Within HSE06@PBE, InAlPAs in No. 31 is found to have a calculated band gap of 1.97 eV.